{"compound": "vanadium copper oxide (VCuO2)", "space_group": "P63/mmc, No. 194", "system": "at 3 GPa", "method": "revPBE", "density of states N(E) averaged over approximately E_F ± 0.2 eV [states/eV per atom]": 0.645, "spin polarization near E_F [%]": 99.77, "maximum atom-resolved spin moment [μB]": 1.786}
{"compound": "barium strontium hafnium oxide (BaSrHf2O6)", "space_group": "P4/mmm, No. 123", "system": "+1% biaxial strain in the (100) plane", "method": "DFT (PBEsol)", "volume [Å3/atom]": 14.3}
{"compound": "Au-Ag-Cu-In compound AuAg2CuIn12", "space_group": "Pmm2, No. 25", "system": "+0.8% biaxial strain in the (100) plane", "method": "DFT (PBEsol)", "volume [Å3/atom]": 24.0}
{"compound": "GeSi2C2Sn", "space_group": "P3m1, No. 156", "method": "DFT (PBEsol)", "volume [Å3/atom]": 15.4}
{"compound": "nickel iron selenide (NiFeSe2)", "space_group": "P-4m2, No. 115", "method": "rev-vdW-DF2", "remark": "not the ground state", "total magnetic moment per atom [μ_B/atom]": 0.36}
{"compound": "tin(IV) selenide (SnSe2)", "system": "ultrathin sheet", "method": "DFT (PBEsol)", "CBM depth below vacuum [eV]": 5.23}
{"compound": "scandium gallium aluminum nitride (ScGaAl2N4)", "space_group": "P-42m, No. 111", "method": "B3LYP", "theoretical VBM–CBM gap [eV]": 4.80}
{"compound": "Mn-Fe-Pt compound MnFePt6", "space_group": "P4/mmm, No. 123", "system": "-1.6% biaxial strain in the (100) plane", "method": "DFT (PBEsol)", "density of states N(E) averaged over approximately E_F ± 0.2 eV [states/eV per atom]": 0.843, "spin polarization near E_F [%]": -0.49, "maximum atom-resolved spin moment [μB]": 3.706, "energy relative to the unstrained structure [meV per atom]": 8.690, "average of the two in-plane principal stresses (tension taken as positive) [GPa]": -6.039}